diamond-cubic Ge in Fd-3m, N on Ge's site next to Si on Ge's site, in its lowest form at each charge / r2SCAN meta-GGA / trace of the relaxation volume tensor for q = -1, E_F at the VBM -23.2 Å^3 / ΔV_rel (q = -1, E_F = E_C) -30.7 Å^3 / biaxial strain coefficient of the defect formation energy ((001) plane, tensile positive), lowest value over all orientations, charge state -1, Fermi energy at the valence-band edge 118 meV/% / largest (most positive) strain derivative of the formation energy among defect orientations, (001) biaxial tension, charge state -1, Fermi level at the valence band maximum 144 meV/% / strain derivative of the defect formation energy for uniaxial stress along [110] (tensile strain positive), charge state -1, E_F at the VBM, minimum over defect orientations -11 meV/% / max. dE_f/dε over orientations (uniaxial stress ∥ [110], tensile ε > 0, q = -1, E_F = E_VBM) 135 meV/%